MnFe2MgN (P4/mmm, No. 123), +1% (001) biaxial strain by DFT-HSE06 → calculated energy gap 0.00 eV
LuInAl2O6 (P4/mmm) by TM → calculated energy gap 0.00 eV